Simulation summary

With DD-PBE0 on HSE06 geometries, we obtain for osmium on the silicon site in 4H-SiC (P6_3mc) (4H polytype, charge +1, spin 1/2, on the quasi-cubic site of Si, about Cs symmetry, nucleus: Si with 4 C at 1.87 to 1.90 Å, 3.14 Å from the atom with the most spin, mean of 2 alike) a spin-up minus spin-down electron count in the atom's Voronoi cell of 0.016 electrons. Calculations on Nb on Hf's site next to Zr on Hf's site in monoclinic HfO2 (P21/c) (charge -1, spin 1, about C1 symmetry, nucleus: Hf with 7 O at 2.04 to 2.26 Å, 3.41 Å from the atom with the most spin) with DD-PBE0 on HSE06 geometries yield a spin-up minus spin-down electron count in the atom's Voronoi cell of 0.009 electrons.